Relaxed structures from a DFT study of the reaction HCOOH* → CHOH* + O* on Ir(211) precovered with 1.6 acac per nm²

They can include metastable forms and reference structures, such as a clean host or a free molecule. Learned potentials proposed many of the starting structures, and made any amorphous part.

A slab (C15H21Ir120O6), relaxed in rev-vdW-DF2 with the first 60 atoms held:
162
Lattice="13.643 0 0 -2.7286 13.3674 0 0 0 27.5" pbc="T T F"
Ir 6.822 0 6
Ir -0.273 1.337 6
Ir 6.276 2.674 6
Ir -0.819 4.01 6
Ir 5.73 5.347 6
Ir -1.364 6.684 6
Ir 5.184 8.02 6
Ir -1.91 9.357 6
Ir 4.639 10.694 6
Ir -2.456 12.031 6
Ir 2.183 0.446 6.788
Ir 8.732 1.782 6.788
Ir 1.637 3.119 6.788
Ir 8.186 4.456 6.788
Ir 1.091 5.792 6.788
Ir 7.64 7.129 6.788
Ir 0.546 8.466 6.788
Ir 7.094 9.803 6.788
Ir 0 11.139 6.788
Ir 6.549 12.476 6.788
Ir 11.187 0.891 7.575
Ir 4.093 2.228 7.575
Ir 10.642 3.565 7.575
Ir 3.547 4.901 7.575
Ir 10.096 6.238 7.575
Ir 3.002 7.575 7.575
Ir 9.55 8.912 7.575
Ir 2.456 10.248 7.575
Ir 9.004 11.585 7.575
Ir 1.91 12.922 7.575
Ir 0 0 8.363
Ir 6.549 1.337 8.363
Ir -0.546 2.674 8.363
Ir 6.003 4.01 8.363
Ir -1.091 5.347 8.363
Ir 5.457 6.684 8.363
Ir -1.637 8.02 8.363
Ir 4.912 9.357 8.363
Ir -2.183 10.694 8.363
Ir 4.366 12.031 8.363
Ir 9.004 0.446 9.151
Ir 1.91 1.782 9.151
Ir 8.459 3.119 9.151
Ir 1.364 4.456 9.151
Ir 7.913 5.792 9.151
Ir 0.819 7.129 9.151
Ir 7.367 8.466 9.151
Ir 0.273 9.803 9.151
Ir 6.822 11.139 9.151
Ir -0.273 12.476 9.151
Ir 4.366 0.891 9.938
Ir 10.914 2.228 9.938
Ir 3.82 3.565 9.938
Ir 10.369 4.901 9.938
Ir 3.274 6.238 9.938
Ir 9.823 7.575 9.938
Ir 2.729 8.912 9.938
Ir 9.277 10.248 9.938
Ir 2.183 11.585 9.938
Ir 8.732 12.922 9.938
Ir 13.342 1.339 10.716
Ir 6.248 2.668 10.712
Ir 12.793 4.009 10.723
Ir 5.709 5.347 10.713
Ir 12.254 6.681 10.715
Ir 5.15 8.013 10.717
Ir 11.706 9.349 10.722
Ir 4.608 10.693 10.721
Ir 11.165 12.025 10.71
Ir 4.062 13.36 10.72
Ir 2.159 0.44 11.444
Ir 1.606 3.114 11.45
Ir 8.696 1.775 11.46
Ir 8.162 4.45 11.457
Ir 1.066 5.791 11.451
Ir 7.601 7.127 11.467
Ir 0.514 8.471 11.486
Ir 7.054 9.797 11.458
Ir -0.026 11.128 11.486
Ir 6.525 12.475 11.454
Ir 11.191 0.893 12.297
Ir 4.09 2.22 12.28
Ir 10.655 3.529 12.304
Ir 3.553 4.9 12.262
Ir 10.105 6.235 12.261
Ir 3.015 7.565 12.322
Ir 9.555 8.945 12.299
Ir 2.453 10.245 12.287
Ir 9.007 11.589 12.262
Ir 1.917 12.932 12.331
Ir 13.638 0.008 13.107
Ir 6.546 1.337 13.114
Ir -0.532 2.678 13.149
Ir 6.019 4.013 13.095
Ir -1.094 5.358 13.147
Ir 5.455 6.686 13.131
Ir 12.006 8.011 13.122
Ir 4.916 9.349 13.118
Ir -2.179 10.702 13.111
Ir 4.386 12.031 13.132
Ir 8.946 0.46 13.772
Ir 1.872 1.772 13.764
Ir 8.441 3.124 13.786
Ir 1.313 4.456 13.756
Ir 7.889 5.786 13.78
Ir 0.831 7.11 13.78
Ir 7.381 8.479 13.794
Ir 0.244 9.796 13.837
Ir 6.786 11.118 13.765
Ir -0.324 12.521 13.766
Ir 3.79 3.567 14.528
Ir 10.263 4.91 14.505
Ir 9.735 7.524 14.507
Ir 8.646 12.9 14.532
Ir 4.272 0.904 14.561
Ir 10.846 2.225 14.562
Ir 3.201 6.193 14.585
Ir 2.692 8.893 14.556
Ir 9.211 10.233 14.588
Ir 2.101 11.583 14.577
O -0.261 9.774 15.923
H -2.015 12.849 16.273
C 4.834 3.752 16.361
H 5.565 4.569 16.385
O 9.717 10.995 16.39
C 9.546 12.348 16.38
O 4.868 1.338 16.546
C 3.433 4.22 16.533
O 3.269 5.574 16.507
O 2.91 9.412 16.471
C 2.779 10.76 16.497
H 4.869 11.212 16.533
O 10.775 1.883 16.637
C 1.433 11.365 16.58
C 8.154 12.84 16.587
H 13.317 0.84 16.773
C 5.372 2.482 16.814
H 7.477 2.544 16.779
C 0.241 10.529 16.787
H 7.472 12.043 16.911
C 10.742 13.123 16.867
H 1.407 3.71 17.001
H 3.82 12.571 17.05
C 3.961 11.482 17.094
C 10.603 0.766 17.205
H 1.417 12.296 17.16
H 2.581 2.403 17.339
C 2.419 3.489 17.371
C 6.676 2.494 17.547
H 10.932 12.87 17.926
H 6.806 1.564 18.116
H -1.431 10.137 18.07
C -0.413 10.541 18.135
H 4.09 11.161 18.143
H 6.785 3.373 18.195
H 2.489 3.842 18.415
H 9.087 0.243 18.613
C 10.049 0.781 18.599
H -0.423 11.557 18.554
H 0.187 9.912 18.815
H 9.899 1.81 18.947
H 10.72 0.242 19.286
